r²SCAN gives a (10-10)-oriented surface of ZnNiTe2 [P-3m1] (11.0 Å film) (remark: doubtful: it includes the strain energy of another functional's geometry) a surface energy of 0.20 J/m².

MACE-MPA-0+D3(BJ) (machine-learned potential) gives substitutional chlorine on the oxygen site (site 2 of 3) in Te2GeO6 [P21/c] (1 in 24) a substitution energy of 1.64 eV.

r2SCAN+D3(BJ) predicts that a (010)-oriented surface of Ga (gallium) [Cmce] (3.9 Å film) (remark: doubtful) has a density of states within about 0.2 eV of the Fermi level of 0.340 states/eV per atom.

GGA-PBEsol predicts that the (110) surface of PdFe3 [Fm-3m] (8.3 Å film) has a density of states within about 0.2 eV of the Fermi level of 0.926 states/eV per atom, a spin polarisation near the Fermi level of -64.82 % and a largest spin moment on one atom of 2.948 μB.

PET-MAD-S 1.6+D3(BJ) (machine-learned potential) predicts that a (101)-oriented surface of defect stannite zinc indium selenide (10.2 Å film) has a surface energy of 0.65 J/m².

GGA-PBEsol gives a (110) film of Cu (about 8 Å thick) a calculated band gap of 0.00 eV.

r2SCAN+D3(BJ) gives a sheet of Hf2TiS6 [C2/m] (1 layer) a cleavage energy of 0.35 J/m².

GGA-PBE gives a neutral H interstitial in SiGe [Pm] (32-atom cell, Ge-rich) a formation energy of 1.44 eV.

AM05 predicts that Ti4IrNi3Si4 [Pm] has a density of states within about 0.4 eV of the Fermi level of 0.631 states/eV per atom.

LDA predicts that a (100)-oriented surface of KLaTi2O6 [I-42m] (10.9 Å film) has an electron affinity of 4.13 eV.

RPBE+D3 predicts that a (11-20)-oriented surface of In2PSb [R-3m] (7.9 Å film) (remark: doubtful) has a density of states within about 0.2 eV of the Fermi level of 0.483 states/eV per atom.

PET-OMat-S+D3(BJ) (machine-learned potential) predicts that Sb substituting for Ca in Li3CaMnN3 [R-3] (1 in 4) has a substitution energy of 3.72 eV.